Simulation summary

Y6Rh5Ga [Immm], (001) surface plane, 21.7 Å thick layer by N12 => calculated electronic band gap 0.00 eV
PdIrTe3 [Cmc2_1], (010) surface plane, 10.4 Å thick layer by DFT-HSE06 => calculated electronic band gap 0.00 eV
Ni5Cu [P4/mmm], (110) surface, 5.2 Å film by r²SCAN+rVV10 => calculated electronic band gap 0.00 eV
NiGaF6 [R-3] by DFT-PBEsol => calculated electronic band gap 0.00 eV